Calculated properties

Task: estimate the transition-state theory on rev-vdW-DF2//r2SCAN+rVV10 result for the reaction [C2H3O2]* + Ru(acac)3 → acac* + [C2H3O2]Ru(acac)2 (Ru(acac)3 = tris(acetylacetonato)ruthenium) at a full inhibitor layer of acetic acid (bound by AcOH + OH* → C2H3O2* + H2O; 3.4 per nm²), less one molecule per cell, on amorphous SiO2 with 4.1 OH per nm² (1.45 nm² cell, gas at 10 Pa) (remark: not checked against measurements; crowded by its periodic images; one patch of a glass that a learned potential made; the slab has a lower form; with estimated vibrations).
Answer: lg(r_net / s⁻¹) per site, competing pathways excluded, T = 150 °C -19.7, lg(r_net / s⁻¹) per site, competing pathways excluded, T = 250 °C -17.0 and lg(r_net / s⁻¹) per site, competing pathways excluded, T = 350 °C -15.0

Q: What does transition-state theory on HSE06-D3(BJ)//r2SCAN+rVV10 give for the reaction [C6H6N]* + Hf(NO3)4 → NO3* + [C6H6N]Hf(NO3)3 at a full inhibitor layer of aniline (bound by aniline + OH* → C6H6N* + H2O; 4.2 per nm²) on amorphous HfO2 with 6.7 OH per nm² (1.19 nm² cell, gas at 10 Pa) (remark: not checked against measurements; from a constrained structure, not a true saddle; one patch of a glass that a learned potential made; the true top may be higher; with estimated vibrations)?
A: The lg(r_net / s⁻¹) per site, competing pathways excluded, T = 150 °C is -19.0, the lg(r_net / s⁻¹) per site, competing pathways excluded, T = 250 °C is -16.1 and the lg(r_net / s⁻¹) per site, competing pathways excluded, T = 350 °C is -14.1.

Task: estimate the transition-state theory on r2SCAN+rVV10 result for the reaction Si(NCO)4 → Si(NCO)3* + NCO* at a full inhibitor layer of butanethiol (bound by BuSH → C4H9S* + ½ H2; 5.9 per nm²), less one molecule per cell, on bare Mo(110) (1.54 nm² cell, gas at 10 Pa) (remark: not checked against measurements; from a constrained structure, not a true saddle; the inhibitors move aside, over an unknown barrier; the product can fall back, so it assumes a further step that takes 1 s; the top may be a constrained point on the way into the layer; with estimated vibrations).
Answer: lg(r_net / s⁻¹) per site, competing pathways excluded, T = 150 °C -11.8, lg(r_net / s⁻¹) per site, competing pathways excluded, T = 250 °C -9.9 and lg(r_net / s⁻¹) per site, competing pathways excluded, T = 350 °C -9.4

Q: What does transition-state theory on r2SCAN+rVV10 give for the reaction Mo(PhEt)(PhEt·H)* + H2 → MoH(PhEt)(PhEt·H)* + H* (with that H on an atom that held the fragment) on amorphous TiO2 with 4.1 OH per nm², carrying the product of O-H* + Mo(PhEt)2 → O-Mo(PhEt)(PhEt·H)* (1.46 nm² cell, gas at 10 Pa) (remark: not checked against measurements; a by-product's leaving isn't counted; a lower path may exist; a product has no bond to the surface, and might desorb; one patch of a glass that a learned potential made; other bonds change too; the precursor's own reaction is doubtful; the product can fall back, so it assumes a further step that takes 1 s; with estimated vibrations)?
A: The lg(r_net / s⁻¹) per site, competing pathways excluded, T = 150 °C is -11.5, the lg(r_net / s⁻¹) per site, competing pathways excluded, T = 250 °C is -10.8, the lg(r_net / s⁻¹) per site, competing pathways excluded, T = 350 °C is -10.8 and the lg(r_net / s⁻¹) per site, competing pathways excluded, T = 450 °C is -10.8.

Task: estimate the transition-state theory on HSE06-D3(BJ)//r2SCAN+rVV10 result for the reaction O-H* + Hf(NMe2)4 → O-Hf(NMe2)3* + HNMe2 (Hf(NMe2)4 = tetrakis(dimethylamido)hafnium) at a full inhibitor layer of butylphosphonic acid (bound by BuPO3H2 → PC4H10O3* + H*; 2.8 per nm²) on native oxide of Co metal (wurtzite CoO(0001) model, 5.7 bridging OH groups per nm²) (1.40 nm² cell, gas at 10 Pa) (remark: not checked against measurements; a product has no bond to the surface, and might desorb; a surface atom is drawn up, over an unknown barrier; an unconfirmed saddle; other bonds change too; the true top may be higher; with estimated vibrations).
Answer: lg(r_net / s⁻¹) per site, competing pathways excluded, T = 150 °C 3.7, lg(r_net / s⁻¹) per site, competing pathways excluded, T = 250 °C 2.1 and lg(r_net / s⁻¹) per site, competing pathways excluded, T = 350 °C 0.9

Q: What does transition-state theory on r2SCAN+rVV10 give for the reaction [C4H9S]* + Ru(tmm)(CO)3 → [C4H9S]Ru(tmm)(CO)2* + CO (Ru(tmm)(CO)3 = tricarbonyl(trimethylenemethane)ruthenium) at a full inhibitor layer of butanethiol (bound by BuSH + NH2* → C4H9S* + NH3; 3.4 per nm²) on Si(100)-(2×1), with one NH2 and one H on each dimer, and every NH2 on the same side of the row (1.18 nm² cell, gas at 10 Pa) (remark: not checked against measurements; a spectator ligand has slipped on or left its metal; an unconfirmed saddle; with estimated vibrations)?
A: The lg(r_net / s⁻¹) per site, competing pathways excluded, T = 150 °C is -21.0, the lg(r_net / s⁻¹) per site, competing pathways excluded, T = 250 °C is -17.0 and the lg(r_net / s⁻¹) per site, competing pathways excluded, T = 350 °C is -14.2.

Task: estimate the transition-state theory on r2SCAN+rVV10 result for the reaction [C6H6N]* + Ru(tmm)(CO)3 → [C6H6N]Ru(tmm)(CO)2* + CO (Ru(tmm)(CO)3 = tricarbonyl(trimethylenemethane)ruthenium) at a full inhibitor layer of aniline (bound by aniline → C6H6N* + H*; 3.6 per nm²), less one molecule per cell, on clean CoSi2(111) surface with Si-Co-Si trilayer termination (1.10 nm² cell, gas at 10 Pa) (remark: not checked against measurements; a lower path may exist; from a constrained structure, not a true saddle; with estimated vibrations).
Answer: lg(r_net / s⁻¹) per site, competing pathways excluded, T = 150 °C -23.1, lg(r_net / s⁻¹) per site, competing pathways excluded, T = 250 °C -19.3 and lg(r_net / s⁻¹) per site, competing pathways excluded, T = 350 °C -16.6

Q: What does transition-state theory on r2SCAN+rVV10 give for the reaction Ru(tmm)(CO)3 → C7H5O3Ru* + H* (by C-H scission; Ru(tmm)(CO)3 = tricarbonyl(trimethylenemethane)ruthenium) at a full inhibitor layer of (dimethylamino)trimethylsilane (bound by SiMe3(NMe2) → SiC5H14N* + ½ H2; 2.0 per nm²) on Rh (111), bare (0.99 nm² cell, gas at 10 Pa) (remark: not checked against measurements; assumes that the H is carried off; r2SCAN+rVV10's magnetism here may be an artefact; with estimated vibrations)?
A: The lg(r_net / s⁻¹) per site, competing pathways excluded, T = 150 °C is -5.1, the lg(r_net / s⁻¹) per site, competing pathways excluded, T = 250 °C is -4.6 and the lg(r_net / s⁻¹) per site, competing pathways excluded, T = 350 °C is -4.2.